Calculations on a (100) slab of Ge3PdSc3 (C2/m, no. 12) (d_slab = 9.5 Å) with r²SCAN yield a γ_surf of 1.51 J/m2. Calculations on a (0001) slab of As8IrPd3 (R-3, no. 148) (d_slab = 6.9 Å) with r²SCAN+SOC (remark: doubtful: it includes the strain energy of another functional's geometry) yield a γ_surf of 1.41 J/m2. With GGA-PBEsol, we obtain for a (110) slab of Ag5Al2 (I4/mmm, no. 139) (d_slab = 6.5 Å) a γ_surf of 1.06 J/m2. With optPBE-vdW, we obtain for a (110) slab of gallium arsenate (GaAsO4) (C2221, no. 20) (d_slab = 5.0 Å) (remark: doubtful: it includes the strain energy of another functional's geometry) a γ_surf of 0.58 J/m2. With HSE, we obtain for the (010) surface of IrCuB (Fdd2) (9.9 Å film) (remark: doubtful: it includes the strain energy of another functional's geometry) a γ_surf of 2.13 J/m2. With MACE-MPA-0 (machine-learned potential), we obtain for a (001) slab of Au3PdSn6 (P21/c, no. 14) (d_slab = 4.8 Å) a γ_surf of 0.43 J/m2. With optPBE-vdW, we obtain for a (010) slab of AsGaInP (Pmm2, no. 25) (d_slab = 10.2 Å) (remark: doubtful: it includes the strain energy of another functional's geometry) a γ_surf of 0.67 J/m2. With r²SCAN, we obtain for a (11-20) slab of KRhSe2 (R-3m, no. 166) (d_slab = 7.7 Å) a γ_surf of 0.68 J/m2. Calculations on the (001) surface of CeRu4Sn6 (I-42m) (4.9 Å film) with SevenNet-l3i5 (machine-learned potential) yield a γ_surf of 0.97 J/m2. With HSE, we obtain for a (10-11) slab of Co5Ge3 (P63/mcm, no. 193) (d_slab = 9.3 Å) (remark: doubtful: it includes the strain energy of another functional's geometry) a γ_surf of 0.97 J/m2. With HSE12, we obtain for a (001) slab of InNSc2 (Cmcm, no. 63) (d_slab = 11.2 Å) (remark: doubtful: it includes the strain energy of another functional's geometry) a γ_surf of 1.06 J/m2. With GGA-PBEsol, we obtain for the (11-20) surface of Ni2AuSn4 (R-3m) (8.4 Å film) a γ_surf of 0.99 J/m2. With GGA-PBEsol, we obtain for a (100) slab of Cl2Cs2I2Sn (I4/mmm, no. 139) (d_slab = 11.1 Å) a γ_surf of 0.13 J/m2. With GGA-PBEsol, we obtain for a (110) slab of Cu2S2SeSn (Cmc21, no. 36) (d_slab = 17.3 Å) a γ_surf of 0.45 J/m2. With PBEsol+D3(BJ), we obtain for a (100) slab of AsNpS (P4/nmm, no. 129) (d_slab = 3.8 Å) (remark: doubtful: it includes the strain energy of another functional's geometry) a γ_surf of 1.67 J/m2. With PET-OMat-S (machine-learned potential), we obtain for the (100) surface of Ti2RuNiGe2 (Pmn21) (11.4 Å film) a γ_surf of 1.94 J/m2. Calculations on the (100) surface of LaAuAl (Imm2) (6.9 Å film) with HSE12s (remark: doubtful: it includes the strain energy of another functional's geometry) yield a γ_surf of 1.21 J/m2. With r²SCAN, we obtain for a (100) slab of AgLaOSe (P4/nmm, no. 129) (d_slab = 10.2 Å) a γ_surf of 0.90 J/m2. Calculations on the (100) surface of UNCl (P4/nmm) (7.6 Å film) with MACE-MPA-0 (machine-learned potential) yield a γ_surf of 0.68 J/m2. Calculations on a (110) slab of CuScY (I4mm, no. 107) (d_slab = 7.0 Å) with r²SCAN yield a γ_surf of 1.13 J/m2. Calculations on a (10-10) slab of NiPt5 (P-62m, no. 189) (d_slab = 16.3 Å) with HSE (remark: doubtful: it includes the strain energy of another functional's geometry) yield a γ_surf of 1.69 J/m2. Calculations on the (100) surface of La3Ni2Ge2 (Immm) (4.3 Å film) with PET-OMat-S (machine-learned potential) yield a γ_surf of 0.94 J/m2. With HISS, we obtain for a (10-10) slab of AuCa6Sb2 (P-62m, no. 189) (d_slab = 14.2 Å) (remark: doubtful: it includes the strain energy of another functional's geometry) a γ_surf of 0.53 J/m2. Calculations on a (11-20) slab of C2GeHf4Si (P-6m2, no. 187) (d_slab = 8.1 Å) with HSE (remark: doubtful: it includes the strain energy of another functional's geometry) yield a γ_surf of 2.32 J/m2. Calculations on a (100) slab of GaIn2N5Sc2 (C2/m, no. 12) (d_slab = 4.6 Å) with BLYP (remark: doubtful: it includes the strain energy of another functional's geometry) yield a γ_surf of 1.89 J/m2. Calculations on a (10-10) slab of Al3Zn2 (P-3m1, no. 164) (d_slab = 9.7 Å) with GGA-PBEsol yield a γ_surf of 1.03 J/m2. With GGA-PBEsol, we obtain for a (110) slab of titanium monoboride (TiB) (Pnma, no. 62) (d_slab = 5.4 Å) a γ_surf of 3.47 J/m2. Calculations on a (010) slab of scotlandite (lead sulfite) (d_slab = 5.3 Å) with MACE-MPA-0 (machine-learned potential) yield a γ_surf of 0.23 J/m2. With PET-OMat-S (machine-learned potential), we obtain for a (100) slab of BiCeOS2 (P4/nmm, no. 129) (d_slab = 6.0 Å) a γ_surf of 0.62 J/m2. Calculations on the (010) surface of TiMo (Pmmn) (4.4 Å film) with r²SCAN yield a γ_surf of 2.46 J/m2. Calculations on the (010) surface of VMo2 (Cmcm) (13.0 Å film) with r²SCAN+SOC yield a γ_surf of 3.10 J/m2. Calculations on a (100) slab of Co2Ge2Y (P4/nmm, no. 129) (d_slab = 6.0 Å) with r²SCAN+rVV10 yield a γ_surf of 1.83 J/m2.